Calculated properties

Na2PtBr6 (R-3)
functional: r²SCAN+rVV10
elastic constant C15: 3.6 GPa